We ran r2SCAN+D3(BJ) on WVS4 in Pmma, #51 and found that its mean density of states in a window of roughly ±0.4 eV centred on EF is 0.444 states/eV per atom.